ωB97M-V//ωB97X-D3(BJ) run on gaseous MoF(OH), name: fluoro(hydroxo)molybdenum (remark: not checked against measurements; a ground state's spin is unsure) finished: adiabatic electron affinity = 0.87 eV, anion vertical detachment energy = 1.49 eV
r²SCAN+rVV10 run on Si2N2O glass, reaction Si-N + H2O → Si-OH + H-N of one molecule with one Si-N bond, final state of the reaction at one typical site: 1.75 Å bond, attacked Si with 4 N neighbors, leaving N with 3 Si neighbors, angles to the bond 90° and 151° (remark: a learned potential made the glass) finished: distance from the attacked Si to the leaving N = 2.84 Å, distance from the attacked Si to the molecule's O = 1.62 Å, distance from the molecule's O to the transferred H = 2.47 Å, distance from the leaving N to the transferred H = 1.02 Å
r²SCAN ΔSCF on r²SCAN+rVV10 geometries run on clean Cu(111), C atom (bonded to H and 2 C; one of 4 alike) of intact adsorbed MgCp2, surface coverage 1.14 nm⁻² (remark: its lab check passed, but had no case like this; partly dissociated, with a bond stretched by over 18%; at best metastable, as a reacted form is lower) finished: core-level C 1s binding energy (from the Fermi level, calibrated to one measured line) = 283.81 eV
r²SCAN with semicore states run on amorphous ternary oxide containing gallium and zinc in a mole ratio of 1 to 2, Ga atom (bonded to 4 O at 1.81 to 1.89 Å), pristine structure from quench run 2 (remark: such values missed their lab check; a learned potential made the glass) finished: quadrupole coupling C_Q of ⁷¹Ga = -8.3 MHz
LC-ωPBE-D3(BJ)/SMD//B3LYP-D4 run on Si–O bond breaking in Si(OH)3-OSn(OH)3 (a cluster representing tin silicate) via H3O⁺-assisted hydrolysis in water, associative pathway, 3 additional explicit waters, etchant concentration 1 mol/L (remark: this method missed its lab check; the metal has fewer neighbors than in many solids, so may react far more easily than its film; the metal may hold too few waters; forms with a further bridge, which can be much lower, were left out) finished: Gibbs energy barrier at 25 °C (largest rise from the reactants or any minimum reached first) = 60.4 kJ/mol, log10 of the Eyring rate per bond in s⁻¹ (25 °C, 1 mol/L of etchant) = 2.2
transition-state theory on rev-vdW-DF2//r²SCAN+rVV10 run on a-Al2O3 with a surface OH coverage of 7.2 per nm², reaction O-H* + MoCl5 → O-MoCl4* + HCl at a full inhibitor layer of ethanol (bound by EtOH + OH* → C2H5O* + H2O; 5.4 per nm²), supercell area 1.11 nm², p_gas = 10 Pa (remark: not checked against measurements; from a constrained structure, not a true saddle; one patch of a glass that a learned potential made; the slab has a lower form; with estimated vibrations) finished: log10 of the net rate per site in s⁻¹, ignoring competing reactions (250 °C) = -14.3, log10 of the net rate per site in s⁻¹, ignoring competing reactions (400 °C) = -11.6, log10 of the net rate per site in s⁻¹, ignoring competing reactions (550 °C) = -9.9
r²SCAN-D4//ωB97X-D3(BJ) run on gas-phase dissociation GaMe2(iBu) → GaMe(iBu) + CH3 (remark: not checked against measurements) finished: bond dissociation energy at 0 K = 2.97 eV
rev-vdW-DF2//r²SCAN+rVV10 run on hydroxylated m-ZrO2(-111) with 4.5 bridging OH/nm², reaction MoCl5 → MoCl4* + Cl* at a full inhibitor layer of trimethoxy(propyl)silane (bound by Si(nPr)(OMe)3 + H* → SiC5H13O2* + CH4O; 2.3 per nm²), slab cell with a surface area of 1.33 nm² (remark: not checked against measurements; a surface atom is drawn up, over an unknown barrier; other bonds change too) finished: reaction energy (from the separated reactants to the adsorbed products) = 0.14 eV